At the r²SCAN+rVV10 level, a neutral Mo-on-Ni antisite (MoNi) (next to 12 Ni) in Ni7Mo [Fm-3m, cubic] (supercell size: 32 atoms, chemical potential limit: Ni-rich) shows a formation energy of -1.17 eV.
According to GGA-PBEsol, a neutral Sr-site vacancy (VSr) (14-fold site) in Ag2Sr3 [R-3, rhombohedral] (supercell size: 30 atoms, chemical potential limit: Ag-rich) has a formation energy of 0.71 eV.
At the MACE-MPA-0 (machine-learned potential) level, a neutral Ta-on-Pt antisite (TaPt) (site 2 of 3) in Pt5Rh6Ta [Cmmm, orthorhombic] (36-atom cell, chemical potentials of the pure elements) shows a formation energy of -1.07 eV.
At the HSE level, a neutral Zr-site vacancy (VZr) (site 1 of 2) in ordered Hf0.4Zr0.6N [I4/mmm, tetragonal] (50-atom cell, chemical potentials of the pure elements) (remark: doubtful: it includes the strain energy of another functional's geometry) shows a formation energy of 2.34 eV.
At the r²SCAN level, a neutral N interstitial (N_i) in Bi3Pd2Ba [R-3m, rhombohedral] (24-atom cell, chemical potentials of the pure elements) shows a formation energy of 3.39 eV.
According to HSE, a neutral Sn-site vacancy (VSn) in SnNbY [P4/nmm, tetragonal] (24-atom cell, chemical potentials of the pure elements) (remark: doubtful: it includes the strain energy of another functional's geometry) has a formation energy of 4.03 eV.
According to r²SCAN, a neutral Ge-on-Te antisite (GeTe) (site 2 of 2) in La6GeBi2Te3 [C2/m, monoclinic] (36-atom cell, chemical potentials of the pure elements) has a formation energy of 1.68 eV.
According to HSE, a neutral Se-site vacancy (VSe) (site 2 of 3) in Zn7MgS5Se3 [P3m1, trigonal] (48-atom cell, chemical potentials of the pure elements) (remark: doubtful: it includes the strain energy of another functional's geometry) has a formation energy of 3.43 eV.
According to GGA-PBEsol, a neutral Cu-on-Au antisite (CuAu) (site 1 of 2) in Sn8Cu5Au3 [P-3m1, trigonal] (48-atom cell, chemical potentials of the pure elements) has a formation energy of 0.46 eV.
According to AM05, a neutral Na-site vacancy (VNa) (6-fold site) in BiNa2Cs [P-3m1, trigonal] (32-atom cell, chemical potentials of the pure elements) (remark: doubtful: it includes the strain energy of another functional's geometry) has a formation energy of 1.22 eV.
According to r²SCAN, a neutral Sn-site vacancy (VSn) (next to 1 Ag and 6 Au) in Sn2In6Ag3Au5 [Pmm2, orthorhombic] (32-atom cell, chemical potentials of the pure elements) (remark: doubtful) has a formation energy of 0.87 eV.
According to r²SCAN, a neutral Mo-on-Pt antisite in Mo2CrPtN [P4/mmm] (30-atom cell, from the pure elements) (remark: doubtful) has a formation energy of 0.90 eV.
At the r²SCAN level, a neutral Zn-site vacancy (VZn) (site 6 of 6) in Zn6S3Se2Te [P3m1, trigonal] (36-atom cell, chemical potentials of the pure elements) shows a formation energy of 3.82 eV.
According to HSE, a neutral Zn-on-Cu antisite (site 2 of 3) in Ca2Cu4ZnGe3 [P-4m2] (30-atom cell, from the pure elements) (remark: doubtful: it includes the strain energy of another functional's geometry) has a formation energy of -0.03 eV.
According to HSE, a neutral Na-site vacancy (VNa) in Na2H4AlO4Cl [P4/nmm, tetragonal] (48-atom cell, chemical potentials of the pure elements) (remark: doubtful: it includes the strain energy of another functional's geometry) has a formation energy of 6.34 eV.
At the PET-OMAD-S (machine-learned potential) level, a neutral La-site vacancy (VLa) (next to 3 As and 3 Sb) in La6Sb3As2Te [C2/m, monoclinic] (36-atom cell, chemical potentials of the pure elements) shows a formation energy of 3.47 eV.
According to HSE06+D3(BJ), a neutral Se-site vacancy (VSe) (site 2 of 2) in Pt2TiS2Se4 [P-3m1, trigonal] (36-atom cell, chemical potentials of the pure elements) (remark: doubtful: it includes the strain energy of another functional's geometry) has a formation energy of 2.50 eV.
At the PET-OMat-S (machine-learned potential) level, a neutral Mo-on-Zr antisite (MoZr) in MoZrHfN3 [P63mc, hexagonal] (48-atom cell, chemical potentials of the pure elements) shows a formation energy of 2.61 eV.
At the MACE-MPA-0 (machine-learned potential) level, a neutral Hg-on-Te antisite (HgTe) (next to 1 Cd and 3 Hg) in HgCdSeTe [P3m1, trigonal] (32-atom cell, chemical potentials of the pure elements) shows a formation energy of 1.48 eV.
At the PET-OMat-S (machine-learned potential) level, a neutral Se-site vacancy (VSe) in ScYAsSe [R3m, rhombohedral] (52-atom cell, chemical potentials of the pure elements) shows a formation energy of 4.21 eV.
At the r²SCAN level, a neutral Ar interstitial (Ar_i) in Ir4FeLa2Ge3 [P-4m2, tetragonal] (30-atom cell, chemical potentials of the pure elements) (remark: not the ground state) shows a formation energy of 7.57 eV.
At the WC level, a neutral B vacancy in Sc2HfB6 [P6/mmm] (27-atom cell, from the pure elements) (remark: doubtful: it includes the strain energy of another functional's geometry) shows a formation energy of 3.95 eV.
At the r²SCAN level, a neutral Bi-site vacancy (VBi) in Bi2CdMgLi2 [P-4m2, tetragonal] (24-atom cell, chemical potentials of the pure elements) shows a formation energy of 2.55 eV.
According to r²SCAN, a neutral Li interstitial in Ba3Ti2MnO9 [P-3m1] (45-atom cell, from the pure elements) has a formation energy of -0.02 eV.